{"compound": "Ti₃Mo₂Zn", "space_group": "Cmmm", "method": "r²SCAN", "optical reflectivity R at 450 nm [%]": 55, "optical reflectivity R at 550 nm [%]": 58, "optical reflectivity R at 633 nm [%]": 56, "optical reflectivity R at 650 nm [%]": 55}